Compound; Space group; Functional; Result
monoclinic C4H16In2N2Sb2Se7; No. 15; r2SCAN+rVV10; "electron mass (at 2° from c) 0.54 m_e; electron mass (along b) 1.4 m_e; electron mass (at 2° from the normal to the bc plane) 9.2 m_e"
monoclinic C3H8N4O2S; No. 14; r2SCAN+rVV10; "electron mass (at 2° from c) 3.9 m_e; electron mass (along b) 9.9 m_e; electron mass (at 2° from the normal to the bc plane) 20 m_e"
triclinic TiRb3Cl6; No. 2; r2SCAN+U+rVV10; "electron mass (at 10° from [1−10]) 5.5 m_e; electron mass (at 13° from [110]) 11 m_e; electron mass (at 16° from the normal to the ab plane) 17 m_e"
orthorhombic PaK3Se4; No. 65; r2SCAN+rVV10; electron mass (along c) 3.1 m_e
monoclinic CaCsPS4; No. 11; r2SCAN+rVV10; "electron mass (along b) 0.52 m_e; electron mass (at 16° from the normal to the ab plane) 0.95 m_e; electron mass (at 16° from a) 1.5 m_e"
triclinic C10H15N9Zn; No. 2; r2SCAN+rVV10; "electron mass (at 11° from a) 7.7 m_e; electron mass (at 16° from [1−10]) 23 m_e"
monoclinic CsSbP2S7; No. 5; r2SCAN+rVV10; "electron mass (at 4° from [101]) 1.0 m_e; electron mass (at 14° from [10−1]) 1.6 m_e; electron mass (along b) 5.4 m_e"
monoclinic USc2Cs2Te6; No. 12; r2SCAN+rVV10; "electron mass (along a) 3.8 m_e; electron mass (along b) 6.0 m_e"
triclinic VTlI4; No. 2; r2SCAN+U+rVV10; "electron mass (at 18° from c) 0.46 m_e; electron mass (at 22° from a) 5.6 m_e; electron mass (at 13° from the normal to the ac plane) 23 m_e"
monoclinic Ni6Ba8N7; No. 15; r²SCAN; "electron mass (at 8° from c) 2.3 m_e; electron mass (along b) 4.0 m_e; electron mass (at 8° from the normal to the bc plane) 9.7 m_e"
KNdTe2; R-3m; r2SCAN+rVV10; "electron mass (in the ab plane) 0.41 m_e; electron mass (along c) 0.70 m_e"
trigonal AlBaGeH; No. 156; r²SCAN; "electron mass (in the ab plane) 0.28 m_e; electron mass (along c) 1.2 m_e"
tetragonal InZn2AgS4; No. 121; r²SCAN; "electron mass (in the ab plane) 0.18 m_e; electron mass (along c) 0.19 m_e"
hexagonal V4ZrS8; No. 194; r²SCAN; "electron mass (in the ab plane) 3.3 m_e; electron mass (along c) 3.4 m_e"
TlSm2F7; Cmmm; r²SCAN; "electron mass (along a) 0.84 m_e; electron mass (along c) 0.97 m_e; electron mass (along b) 2.8 m_e"
TlFe(PO4)2; I-4m2; r2SCAN+U; "electron mass (in the ab plane) 25 m_e; electron mass (along c) 9.2 m_e"
orthorhombic Ta2CaLiO6F; No. 74; r²SCAN; "electron mass (along a) 0.66 m_e; electron mass (along c) 0.80 m_e; electron mass (along b) 1.5 m_e"
K3Np2PuSe6; C2/m; r2SCAN+rVV10; "electron mass (at 8° from a) 5.3 m_e; electron mass (along b) 18 m_e; electron mass (at 8° from the normal to the ab plane) 31 m_e"
monoclinic C3Se2Cl4; No. 11; r2SCAN+rVV10; "electron mass (along b) 1.9 m_e; electron mass (at 5° from the normal to the ab plane) 1.9 m_e; electron mass (at 5° from a) 16 m_e"
orthorhombic NbLa3O7; No. 63; r²SCAN; "electron mass (along c) 0.76 m_e; electron mass (along a) 7.0 m_e; electron mass (along b) 13 m_e"
monoclinic Na3Fr2Br5; No. 12; r2SCAN+rVV10; "electron mass (along b) 0.33 m_e; electron mass (across that direction) 0.34 m_e"
triclinic C10H18N2O2; No. 2; r2SCAN+rVV10; "electron mass (at 6° from [111]) 8.2 m_e; electron mass (at 21° from the normal to the bc plane) 10 m_e; electron mass (at 21° from [01−1]) 31 m_e"
orthorhombic CuCs2F4; No. 64; r²SCAN; "electron mass (along c) 11 m_e; electron mass (along b) 11 m_e"
monoclinic C11H13BrO; No. 4; r2SCAN+rVV10; "electron mass (along b) 1.6 m_e; electron mass (at 8° from c) 9.2 m_e; electron mass (at 8° from the normal to the bc plane) 27 m_e"